compound; symmetry; system; functional; result
Ti4MoCu3; P4/mmm; on the lattice of Ti4MoRu3; HSE12s; "electronic DOS in a window of about ±0.2 eV centered on the Fermi energy 0.552 states/eV per atom; spin polarization near EF -2.33 %; maximum spin magnetic moment on a single atom 1.049 μ_B"
ScZrCoZn; P4mm; -; PBEsol; "electronic DOS in a window of about ±0.2 eV centered on the Fermi energy 0.825 states/eV per atom; Fermi velocity averaged over the Fermi surface 2.555 10⁵ m/s; spin polarization near EF -4.78 %; Hill shear modulus 42.96 GPa; Hill Young's modulus EH 114.1 GPa; c11 156.3 GPa"
Sr₂LuWO₆; C2/m; -; AM05; electronic DOS in a window of about ±0.2 eV centered on the Fermi energy 0.332 states/eV per atom
Ca₃PN₃; P4/mmm; at the lattice parameters of Ca₃BN₃; MS0; electronic DOS in a window of about ±0.2 eV centered on the Fermi energy 0.393 states/eV per atom
VIrRh; P6₃/mmc; -; HSE06; "electronic DOS in a window of about ±0.2 eV centered on the Fermi energy 0.499 states/eV per atom; Hill shear modulus 145.7 GPa; Hill Young's modulus EH 378.1 GPa; c11 529.5 GPa; c12 251.8 GPa; c13 164.2 GPa"
TiAuZn₂; F4̄3m; at the lattice parameters of TiPdZn₂; r2SCAN; "electronic DOS in a window of about ±0.2 eV centered on the Fermi energy 0.442 states/eV per atom; Fermi velocity averaged over the Fermi surface 4.414 10⁵ m/s; direction-averaged ωp 4.517 eV; direction-averaged resistivity scaling figure of merit (ρ0λ) 12.65 10⁻¹⁶ Ω m²"
BaSrPt₂Ge₆; Amm2; -; PBEsol+U; electronic DOS in a window of about ±0.2 eV centered on the Fermi energy 0.320 states/eV per atom
Y₂Ni₂Te; P6̄m2; +2% biaxial strain parallel to (0001), zero out-of-plane strain; PBEsol; "electronic DOS in a window of about ±0.2 eV centered on the Fermi energy 1.202 states/eV per atom; strain energy 9.329 meV atom⁻¹; average of the two in-plane principal stresses (tension taken as positive) 3.427 GPa"
CoPt₅; P4/mmm; -; PBEsol+SOC; "electronic DOS in a window of about ±0.2 eV centered on the Fermi energy 1.371 states/eV per atom; maximum spin magnetic moment on a single atom 1.933 μ_B; maximum on-site orbital magnetic moment (absolute value) 0.066 μ_B"
Au4PdIn; C2/m; -; WC; electronic DOS in a window of about ±0.2 eV centered on the Fermi energy 0.333 states/eV per atom
Co2MnSb; Fm-3m; on the lattice of Co2MnGa; r2SCAN+rVV10; "electronic DOS in a window of about ±0.2 eV centered on the Fermi energy 0.160 states/eV per atom; Fermi velocity averaged over the Fermi surface 9.556 10⁵ m/s; spin polarization near EF 99.99 %; maximum spin magnetic moment on a single atom 3.483 μ_B"
Ca₃La₂; R3̄m; at 2 gigapascals; HSE06; electronic DOS in a window of about ±0.2 eV centered on the Fermi energy 0.896 states/eV per atom